## PdPt5GeSi5 in Pmm2
WC results
mean density of states in a window of roughly ±0.4 eV centred on EF: 0.177 states/eV per atom

## RuCo2PdSi8 in Pmmm, under 4 GPa
GGA-PBEsol results
mean density of states in a window of roughly ±0.4 eV centred on EF: 0.307 states/eV per atom

## Mo6Co7 in R-3m, under biaxial strain of +1.6% in the (0001) plane
GGA-PBE results
mean density of states in a window of roughly ±0.4 eV centred on EF: 1.185 states/eV per atom
electron spin polarization in an energy window around EF: -6.60 %
largest atomic spin magnetic moment: 1.172 μB

## CsCr2O6 in Fd-3m
optB86b-vdW results
mean density of states in a window of roughly ±0.4 eV centred on EF: 0.456 states/eV per atom
electron spin polarization in an energy window around EF: 64.13 %
largest atomic spin magnetic moment: 0.539 μB

## PtCo7Ge7Si in Cm
GGA-PBE results
mean density of states in a window of roughly ±0.4 eV centred on EF: 0.584 states/eV per atom

## CuGaO2 in P3m1
LDA results
remark: doubtful: it relaxed to a cell whose proportions differ from the given one's by over 8%
mean density of states in a window of roughly ±0.4 eV centred on EF: 0.368 states/eV per atom

## Zr2S3Te in Pmn21, -1% biaxial strain in the (010) plane
SCAN results
remark: doubtful
mean density of states in a window of roughly ±0.4 eV centred on EF: 0.288 states/eV per atom

## Mo3ReS8 in P-6m2, +2.4% equibiaxial strain in (0001), other strain components zero
PBE+D3(BJ) results
mean density of states in a window of roughly ±0.4 eV centred on EF: 0.281 states/eV per atom
E_strain: 12.25 meV per atom
average in-plane normal stress (+ tensile, − compressive): 4.476 GPa

## MoV3O8 in C2/m
r²SCAN results
mean density of states in a window of roughly ±0.4 eV centred on EF: 0.414 states/eV per atom
electron spin polarization in an energy window around EF: 94.14 %

## NiPt6Si in P4/mmm
GGA-PBEsol results
mean density of states in a window of roughly ±0.4 eV centred on EF: 1.119 states/eV per atom

## Mo4GaSe8 in F-43m, -1.6% biaxial strain in the (001) plane
GGA-PBE results
remark: doubtful
mean density of states in a window of roughly ±0.4 eV centred on EF: 0.368 states/eV per atom

## C14 TaCr2
GGA-PBEsol results
mean density of states in a window of roughly ±0.4 eV centred on EF: 0.950 states/eV per atom